Computed values

We ran r2SCAN on the Fe-Rh-Ir compound FeRh4Ir4 (I4/mmm) and found that its product of resistivity and electron mean free path along the least favourable axis is 8.61 ×10⁻¹⁶ Ω m² and its current spin polarisation P is -6 %.
We ran r2SCAN on the La-Pd-Pt-Al compound LaPdPtAl (P-6m2) and found that its product of resistivity and electron mean free path along the least favourable axis is 21.1 ×10⁻¹⁶ Ω m².
When Ti4WZn3 (P4/mmm) is calculated with r2SCAN, the product of resistivity and electron mean free path along the least favourable axis is 32.7 ×10⁻¹⁶ Ω m².
When TiNiRuZn (Pmmm) is calculated with r2SCAN, the product of resistivity and electron mean free path along the least favourable axis is 38.0 ×10⁻¹⁶ Ω m².
We ran r2SCAN on La6CoIr2 (P21/c) and found that its product of resistivity and electron mean free path along the least favourable axis is 28.4 ×10⁻¹⁶ Ω m².
We ran r2SCAN on Ca2MgAu2 (P4/mbm) and found that its product of resistivity and electron mean free path along the least favourable axis is 16.0 ×10⁻¹⁶ Ω m².
We ran r2SCAN on TiAs2 (titanium arsenide) (C2/m) and found that its product of resistivity and electron mean free path along the least favourable axis is 38.8 ×10⁻¹⁶ Ω m².
When Hf2TiNi2Pd2As4 (Pm) is calculated with r2SCAN, the product of resistivity and electron mean free path along the least favourable axis is 290 ×10⁻¹⁶ Ω m².
We ran r²SCAN+rVV10 on the Ti-Bi compound TiBi4 (Ibam) and found that its product of resistivity and electron mean free path along the least favourable axis is 26.0 ×10⁻¹⁶ Ω m².
We ran r2SCAN on CrFeSi (Cmmm) and found that its product of resistivity and electron mean free path along the least favourable axis is 83.8 ×10⁻¹⁶ Ω m².
When Ca3Rh2Zn9 (Immm) is calculated with r2SCAN, the product of resistivity and electron mean free path along the least favourable axis is 29.3 ×10⁻¹⁶ Ω m².
We ran r2SCAN on Sc2FeGeC (P4/mmm) and found that its product of resistivity and electron mean free path along the least favourable axis is 37.8 ×10⁻¹⁶ Ω m².